Calculated properties

Calculations on the (11-20) surface of Al2CS [R3m] (3.5 Å film) with HSE06@PBE yield a calculated smallest direct gap of 2.706 eV.
Calculations on CaO4Pt3 [Pm-3n] with DFT (PBE) yield a lattice constant a of 5.855 Å, a density of 11.40 g/cm³, a mean distance to the nearest neighbour of 2.128 Å and a mean distance from Ca to its 8 nearest neighbours of 2.535 Å.
With DFT (PBEsol), we obtain for CdPbSe2SnTe [Cm] a density of 7.340 g/cm³, a mean distance to the nearest neighbour of 2.908 Å, a lattice constant a of 18.48 Å, a lattice constant b of 4.286 Å, a lattice constant c of 8.513 Å and a β of the conventional cell of 103.7 °.
With r2SCAN meta-GGA, we obtain for the Ge3Si(11-20) surface [P3m1] (slab thickness 4.0 Å, H-passivated) an ionization energy of 5.65 eV.